1. aqueous acid attack by H$_{3}$O⁺ on cluster-modeled GaN (GaF$_{2}$(H$_{2}$O)-NHGa(OH)$_{2}$(H$_{2}$O)) with hydrolytic Ga-N bond rupture, 3 further explicit waters, etchant at 1 mol/L, hydrolysis: PBE0-D3(BJ)/SMD//B3LYP-D4 (remark: this method missed its lab check; the change with temperature is unreliable; the metal has fewer neighbors than in many solids, so may react far more easily than its film; the metal may hold too few waters; ωB97M-V's barriers on metals are below measured ones; forms with a further bridge, which can be much lower, were left out) log10 of the per-bond transition state theory rate in s⁻¹ at 80 °C in 1 M etchant 2.5, log10 of the per-bond transition state theory rate in s⁻¹ at 160 °C in 1 M etchant 2.3
2. aqueous oxidation of the Si-Si bond of Si(OH)-Si at a corner of a ten-atom cage cut from silicon and capped with H, as on a (111) face (a cluster model of silicon) by H2O2 with F⁻, 3 further explicit waters, etchant at 1 mol/L, its parts already together, multistep oxidation: LC-ωPBE-D3(BJ)/SMD//B3LYP-D4 (remark: this method missed its lab check; the change with temperature is unreliable) log₁₀(k$_{TST}$/s⁻¹) per bond (80 °C, [preassociated etchant] = 1 M) -3.1
3. the aqueous cleavage of the Si-H bond of SiH2(SiH3)-H (a cluster model of silicon) by NH2O⁻, 3 further explicit waters, etchant at 1 mol/L, associative path: ωB97M-V/C-PCM//B3LYP-D4 (remark: this method missed its lab check; the change with temperature is unreliable) log10 of the per-bond transition state theory rate in s⁻¹ at 80 °C in 1 M etchant 2.2
4. aqueous oxidation of the Si-Si bond of SiH(OSiH3)2-SiH3 (a cluster model of silicon's native oxide) by HO2⁻, 3 further explicit waters, etchant at 1 mol/L, multistep oxidation: PBE0-D3(BJ)/SMD//B3LYP-D4 (remark: this method missed its lab check; the change with temperature is unreliable) log10 of the per-bond transition state theory rate in s⁻¹ at 80 °C in 1 M etchant 8.0